OCCH2CO/Ir(100) by r2SCAN+rVV10//rev-vdW-DF2 (remark: the same calculation in rev-vdW-DF2 missed its lab check) => reaction energy to form it from the gases H2O, CH4 and H2 3.38 eV
RhCl/Rh(100) by RPBE//rev-vdW-DF2 (remark: the same calculation in rev-vdW-DF2 missed its lab check) => formation energy with Rh(s), HCl(g) and H2(g) as reference states -0.40 eV
interstitial Ga near the interface of amorphous Al2O3 on amorphous InGaZn4O7, 4.6 Å into the amorphous Al2O3 from interface 2, bonded to 4 O at charge +3, bonded to 1 O at charge +1, Fermi level at the VBM of amorphous InGaZn4O7, against α-Ga by r²SCAN (remark: one site in one model; not checked against measurements) => E_f (q = +2) -1.83 eV, E_f (q = +1) -0.23 eV
one Si atom replacing C in the vicinity of the SiO2/4H-SiC(1-100) interface, 1.0 Å into the 4H-SiC from interface 2, at a site bonded to 4 Si, Fermi level at the VBM of 4H-SiC, against Si and graphite by r²SCAN (remark: one site in one model; its rebonding leaves an atom further out short of a bond; not checked against measurements) => E_f (q = +2) 4.21 eV
Zr substituting for Al near the a-ZrO2/a-Al2O3 interface, 2.0 Å into the amorphous Al2O3 from interface 1, at a site bonded to 5 O, Fermi level at the VBM of amorphous ZrO2, against hcp Zr and fcc Al by HISS (remark: one site in one model; a hybrid's energy for a metal is a doubtful reference; not checked against measurements) => E_f (q = +1) -4.91 eV
OsAl (Pm-3m), neutral Al vacancy, rich limits set by the pure elements or spontaneous vacancies, ignoring other compounds by r²SCAN (remark: not checked against measurements; the vacancy reconstructs) => energy of formation at Os-rich chemical potentials 2.20 eV, energy of formation at Al-rich chemical potentials 3.09 eV
CH2CHO/Pt(111) by r2SCAN+rVV10//rev-vdW-DF2 (remark: the same calculation in rev-vdW-DF2 missed its lab check) => reaction energy to form it from the gases CH4, H2O and H2 2.30 eV
Sn substituting for In near the a-HfO2/a-In3GaZn2O8 interface, 1.8 Å into the amorphous In3GaZn2O8 from interface 2, at a site bonded to 6 O, Fermi level at the VBM of amorphous In3GaZn2O8, against grey Sn and tetragonal In by r²SCAN (remark: one site in one model; not checked against measurements) => E_f (q = +1) -1.08 eV
SiHCl2 adsorbed on the CH3-precovered Si-terminated TaSi2(10-12) surface (7.9 CH3/nm²), 1.53 nm² cell by rev-vdW-DF2 (remark: this method missed its lab check on clean surfaces; the surface itself rearranges; the layer rearranges into a higher form than its reference, and a lower one may exist; an adsorbed state may be short-lived; the layer has a lower arrangement that the search missed) => reaction energy to form it from the gases HCl, SiH4 and H2 -1.75 eV, adsorption energy difference from the bare surface (positive if weaker) 0.71 eV
fluorine substituting for oxygen in amorphous indium gallium zinc oxide (In:Ga:Zn = 1:3:2), at an O site originally bonded to Ga at 1.86 Å, Ga at 1.89 Å, In at 2.19 Å, Fermi level at the conduction band minimum, against ½F2 and ½O2 by DD-PBE0 (remark: a learned potential made the glass; not checked against measurements; one site in one model) => E_f (q = +1) 0.22 eV
O vacancy holding one H in amorphous In-Si oxide (In:Si = 14:1), mean over sites, Fermi level at the conduction band minimum, against ½O2 and ½H2 by HSE06 (remark: a learned potential made the glass; not checked against measurements; some of its traps are shallow in r2SCAN, and may ionise in a larger cell; at some sites another trap is over 1 eV lower) => E_f (q = -1) 4.90 eV
adsorbed AlClI on Al-terminated NiAl(100) by rev-vdW-DF2 (remark: this method missed its lab check; some starts fell apart, so it may be short-lived) => ΔE_form (ref. Al(s), HCl(g), HI(g), H2(g)) -3.82 eV
an O vacancy near the interface of SiO2 on Ge(001), 0.4 Å into the Ge from interface 2, at a site bonded to 2 Ge, Fermi level at the VBM of Ge, against O2 molecules by HSE06 (remark: one site in one model; not checked against measurements) => E_f (q = 0) 2.70 eV, E_f (q = -1) 4.53 eV, E_f (q = -2) 5.00 eV
Hf(MeCp) adsorbed on Hf/N-terminated HfN(100) by rev-vdW-DF2 (remark: this method missed its lab check) => formation energy with Hf(s), CH4(g) and H2(g) as reference states 5.67 eV
CH3CCHC(CH3)O adsorbed on Al-terminated Ni2Al3(10-11) by rev-vdW-DF2 (remark: this method missed its lab check) => reaction energy to form it from the gases CH4, H2O and H2 3.07 eV
Si substituting for Ga near the a-Al2O3/a-InGaZnO4 interface, 0.3 Å into the amorphous InGaZnO4 from interface 2, at a site bonded to 5 O, Fermi level at the VBM of amorphous InGaZnO4, against Si and α-Ga by HISS (remark: one site in one model; a hybrid's energy for a metal is a doubtful reference; not checked against measurements) => E_f (q = +1) -5.55 eV
SiHCl2 adsorbate on the Si-terminated (111) surface of CoSi2 precovered with 3.4 C₂H₅C₅H₄ per nm², 1.49 nm² cell by optB88-vdW//rev-vdW-DF2 (remark: the same calculation in rev-vdW-DF2 missed its lab check on clean surfaces; the layer has a lower arrangement that the search missed) => reaction energy to form it from the gases HCl, SiH4 and H2 -2.47 eV
N on O's site in amorphous Ga-Zn oxide (Ga:Zn = 5:1), mean over sites, Fermi level at the conduction band minimum, against ½N2 and ½O2 by DD-PBE0 (remark: a learned potential made the glass; not checked against measurements, and a related check on crystals missed; a single hole may be bound too weakly) => E_f (q = 0) 4.66 eV
atomic H adsorbed on Al-terminated θ-CuAl2(001) precovered with 2.2 Me-amd per nm², 1.83 nm² cell, Me-amd: N,N'-dimethylacetamidinate by r2SCAN+rVV10//rev-vdW-DF2 (remark: the same calculation in rev-vdW-DF2 missed its lab check on clean surfaces; the layer has a lower arrangement that the search missed) => energy of formation from H2(g) -0.26 eV
CH2CHCH2O/Ni(111) by RPBE//rev-vdW-DF2 (remark: the same calculation in rev-vdW-DF2 missed its lab check) => reaction energy to form it from the gases CH4, H2O and H2 4.35 eV
Mo(NH2)(PF3)4(ads) on β-Mo2N(001) (Mo/N-term.) by rev-vdW-DF2 (remark: this method missed its lab check; some starts fell apart, so it may be short-lived) => reaction energy of formation from solid molybdenum and the gases HF, PH3, NH3 and H2 -10.95 eV
atomic H adsorbed on Al/Sc-terminated Al3Sc(111) precovered with 2.5 Me-amd per nm², 2.03 nm² cell, Me-amd: N,N'-dimethylacetamidinate by r2SCAN+rVV10//rev-vdW-DF2 (remark: the same calculation in rev-vdW-DF2 missed its lab check on clean surfaces) => energy of formation from H2(g) -0.43 eV
atomic O on Me-amd/Ru(10-15) (2.4 Me-amd per nm²), 1.69 nm² cell, Me-amd: N,N'-dimethylacetamidinate by optB88-vdW//rev-vdW-DF2 (remark: the same calculation in rev-vdW-DF2 missed its lab check on clean surfaces) => formation energy relative to H2O(g) and H2(g) -0.57 eV
SiH3SiH2 adsorbed on the CH3-precovered Si-terminated NbSi2(10-12) surface (7.8 CH3/nm²), 1.53 nm² cell by rev-vdW-DF2 (remark: this method missed its lab check on clean surfaces; the surface itself rearranges; the layer rearranges into a higher form than its reference, and a lower one may exist; may include a further rebuilding of the surface) => formation energy relative to SiH4(g) and H2(g) -0.43 eV